Task: estimate the r²SCAN+U+rVV10 shifted to the HSE06 gap result for KMoCl6 [C2/c].
Answer: computed onset above band gap 0.10 eV, onset of direct absorption at 10 per μm 2.04 eV, direct absorption at 589 nm 12 per μm and efficiency of an ideal solar cell 0.5 μm thick by direct absorption 26.0 %

Task: estimate the r²SCAN shifted to the HSE06 gap result for rocksalt-derived Mg₂NbN₃ [C2/m].
Answer: computed onset above band gap 1.00 eV, onset of direct absorption at 10 per μm 3.12 eV, direct absorption at 589 nm 0.00 per μm and efficiency of an ideal solar cell 0.5 μm thick by direct absorption 5.5 %

Task: estimate the r²SCAN shifted to the HSE06 gap result for LiCdPdF₆ [P4₂nm].
Answer: computed onset above band gap 0.30 eV, onset of direct absorption at 10 per μm 4.59 eV, direct absorption at 589 nm 0.00 per μm and efficiency of an ideal solar cell 0.5 μm thick by direct absorption 5.1 %

Task: estimate the r²SCAN shifted to the HSE06 gap result for Sr2EuCu2GaO7 [Ima2].
Answer: computed onset above band gap 0.04 eV, onset of direct absorption at 10 per μm 2.62 eV, direct absorption at 589 nm 0.00 per μm and efficiency of an ideal solar cell 0.5 μm thick by direct absorption 10.2 %

Task: estimate the r²SCAN shifted to the HSE06 gap + spin-orbit coupling result for Cs₂In₂Bi₂O [C2/m].
Answer: computed onset above band gap 0.00 eV, onset of direct absorption at 10 per μm 1.63 eV, direct absorption at 589 nm 38 per μm and efficiency of an ideal solar cell 0.5 μm thick by direct absorption 10.3 %

Q: What does r²SCAN+U shifted to the HSE06 gap give for Cs₂MnSnO₄ [I4̄]?
A: The computed onset above band gap is 0.16 eV, the onset of direct absorption at 10 per μm is 4.01 eV, the direct absorption at 589 nm is 0.00 per μm and the efficiency of an ideal solar cell 0.5 μm thick by direct absorption is 7.4 %.

Task: estimate the r²SCAN shifted to the HSE06 gap result for Tm2S3 [Pnma] (remark: 4f levels left out).
Answer: computed onset above band gap 0.70 eV, onset of direct absorption at 10 per μm 2.89 eV, direct absorption at 589 nm 1.0 per μm and efficiency of an ideal solar cell 0.5 μm thick by direct absorption 13.8 %

Q: What does r²SCAN+rVV10 shifted to the HSE06 gap give for TaNb3Se8 [Pm]?
A: The computed onset above band gap is 0.09 eV, the onset of direct absorption at 10 per μm is 0.76 eV, the direct absorption at 589 nm is 11 per μm and the efficiency of an ideal solar cell 0.5 μm thick by direct absorption is 18.9 %.